We ran GGA-PBE on tetragonal tantalum(IV) chloride (P4/mcc) (remark: doubtful: it includes the strain energy of another functional's geometry) and found that its ΔHf is -1.28 eV/atom. In the lab, TaCl4 (phase not stated) shows a formation enthalpy of -172.6 kcal/mol.
When hexagonal AlBN2 (P-6m2) is calculated with vdW-DF-cx, the ΔHf is -0.62 eV/atom.